DFT (r2SCAN) predicts that amorphous Pd80Si20 with one Pd atom replaced by Bi (average over sites) (remark: this method missed its lab check; a learned potential made the glass; some hops differ from the host atom's; sites were chosen for an easy hop of the host's atom) has a vacancy-assisted diffusion activation energy measured from the Pd self-diffusion value (difference of migration barriers, less the binding to the vacancy) of -0.56 eV.
DFT (r2SCAN) gives interstitial Ta in zinc-blende GaAs [F-43m] (charge +2, 3 unpaired electrons) a d(Ta–Ga) for the 4 closest Ga atoms of 2.67 Å, a stretching force constant between tantalum and each of its 4 nearest gallium atoms of 4.7 eV/Å², a d(Ta–As) for the 6 closest As atoms of 2.85 Å and a stretching force constant between tantalum and each of its 6 nearest arsenic atoms of 2.4 eV/Å².
DFT (r2SCAN) gives an extra Mo atom in amorphous Ta3N5 (charge +3, mean over cells' lowest sites) (remark: this method missed its lab check; a learned potential made the glass) a first-neighbour distance of the Mo atom of 1.96 Å.
rev-vdW-DF2 predicts that the band of the torsion of OH bonded to Hf (one mode per cell) at the reacting site before the step Hf-O-H* + Hf(NMe2)4 → Hf-O-Hf(NMe2)3* + HNMe2 (earlier: HfCl4 binds at O-H and loses Cl as HCl, then H2O replaces the grafted group's Cl with OH, releasing HCl (three times)) on α-cristobalite SiO2(101) with a single-silanol density of 4.9 nm⁻² (lateral cell size 1.6 nm²) (remark: such values missed their lab check in r2SCAN+rVV10; less sure, as it couples to atoms that were held) has a vibrational frequency in the harmonic approximation of 419 cm-1.
hybrid DFT (HSE06) gives an O vacancy near the interface of orthorhombic HfO2(100) on amorphous SiO2 (3.0 Å into the orthorhombic HfO2 from interface 1, at a site bonded to 4 Hf) (remark: one site in one model; a metastable level; this method missed its lab check; includes rebonding) a vertical -1 → -2 transition level above the valence band maximum of orthorhombic HfO2 of 6.20 eV, an ionic relaxation energy in charge state -2 after a vertical transition from charge state -1 of 0.91 eV, a vertical -2 → -1 transition level above the valence band maximum of orthorhombic HfO2 of 4.36 eV, an ionic relaxation energy in charge state -1 after a vertical transition from charge state -2 of 0.92 eV and a ΔQ (-1/-2) of 7.0 amu^½ Å.
rev-vdW-DF2 gives atomic N on the Si/Ti-terminated TiSi(210) surface (axes b < c < a, the most weakly bound atom of an adsorbed layer of 10.3 N atoms/nm² (10 per cell), with the others left on the surface, most stable site) (remark: the layer reconstructs the surface, and other reconstructions may be lower; metastable, as a structure with one of the layer's atoms under the surface lies lower) a signed vertical distance of N above the clean slab's top atoms of 0.27 Å, a distance between N and the closest Si atom of 1.79 Å, a distance between N and the closest Ti atom of 1.99 Å, a distance between N and its nearest N neighbour in the adsorbed layer of 2.64 Å and a net Bader charge of N of -1.92 e.
RPBE//rev-vdW-DF2 predicts that CH2CH2I adsorbed on (111)-oriented rhodium after prior adsorption of 1.9 C₅H₅ groups per nm² (simulation cell of 1.57 nm² in the surface plane) (remark: the same calculation in rev-vdW-DF2 missed its lab check on clean surfaces; an adsorbed state may be short-lived) has a formation energy taking CH4(g), HI(g) and H2(g) as reference states of 2.28 eV.
rev-vdW-DF2 predicts that an ordered monolayer of the phosphonic acid C12H27O3P (R-PO(OH)2 → RPO3H* + ½ H2, R = dodecyl) on bare Re(0001) (5.08 molecules per nm², 1 per cell) has a number of gauche defects in the chains of 0 per cell, an average number of bonds to the surface of 3 per molecule and an avg. bond length, adsorbate O to substrate Re of 2.28 Å.